First-principles data

1. monoclinic zirconium dioxide, Ca(Zr), charge -1, spin 1/2, about C1 symmetry, nucleus: Zr with 7 O at 2.05 to 2.24 Å, 2.22 Å from the atom with the most spin: DD-PBE0 on HSE06 geometries (remark: this charge is never the stable one) ⁹¹Zr quadrupole coupling constant C_Q -28.3 MHz, spin density integrated over the atom's Voronoi cell -0.013 electrons